A Zn atom (bonded to 4 O; 3.86 Å from the defect) at an O vacancy holding one H (charge +1; as H on metal; the missing O was bonded to 4 Zn; nearest metals Zn at 1.9 Å, Zn at 2.0 Å, Zn at 2.1 Å, Zn at 2.1 Å and Zn at 3.5 Å) in a-InZnO (In:Zn = 1:5) was studied in LAK on r2SCAN geometries (remark: such values missed their lab check; a learned potential made the glass), where its quadrupole coupling C_Q of ⁶⁷Zn equals 14.9 MHz.
Within LAK on r2SCAN geometries, a Zn atom (bonded to 4 O; to 5 O without the defect; 2.66 Å from the defect) at an O vacancy (charge +2; the missing O was bonded to 1 Ga and 3 Zn; nearest metals Zn at 2.1 Å, Ga at 2.3 Å, Zn at 2.5 Å, Zn at 2.7 Å and Zn at 2.9 Å) in amorphous Ga-Zn oxide (Ga:Zn = 1:2) (remark: such values missed their lab check; a learned potential made the glass; includes a lasting rearrangement of the glass; the sign means little, as η is near 1) is found to have a quadrupole coupling C_Q of ⁶⁷Zn of -24.7 MHz.
A Zn atom (bonded to 4 O at 1.90 to 2.03 Å) (the 2nd highest in coupling of 4 such) in a-InZnO (In:Zn = 1:3) (defect-free, quenched sample 5) was studied in HSE06 on r2SCAN geometries (remark: such values missed their lab check; a learned potential made the glass), where its quadrupole coupling C_Q of ⁶⁷Zn equals -20.0 MHz.
Within HSE06 on r2SCAN geometries, a Zn atom (bonded to 4 O; 3.82 Å from the defect) at an O vacancy (charge 0; the missing O was bonded to 2 Ga and 1 Zn; nearest metals Zn at 1.4 Å, Ga at 1.7 Å, Ga at 3.0 Å, Ga at 3.1 Å and Ga at 3.4 Å) in a-GaZnO (Ga:Zn = 1:1) (remark: such values missed their lab check; a learned potential made the glass) is found to have a quadrupole coupling C_Q of ⁶⁷Zn of -29.9 MHz.
Within LAK on r2SCAN geometries, a Zn atom (neighbours O at 1.94, 1.94 and 2.05 Å; H at 1.62 Å; nearest metal Zn at 2.93 Å; 1.62 Å from the defect) at an O vacancy holding one H (charge -1; as H on metal; the missing O was bonded to 5 Zn; nearest metals Zn at 2.0 Å, Zn at 2.0 Å, Zn at 2.2 Å, Zn at 2.4 Å and Zn at 2.5 Å) in amorphous Ga-Zn oxide (Ga:Zn = 1:5) (remark: such values missed their lab check; a learned potential made the glass; it may ionize in a larger cell; metals trap two of the electrons, and in HSE06 such forms are almost never as stable as charge +1) is found to have a quadrupole coupling C_Q of ⁶⁷Zn of 20.5 MHz and a field-gradient asymmetry η of 0.34.